Q: What does DFT-LDA give for AlFe2GaH12K2 (space group No. 5) (remark: doubtful: it includes the strain energy of another functional's geometry)?
A: The E_mix (ref. KFeAlH6 and KFeGaH6, both P312) is -0.300 meV/atom.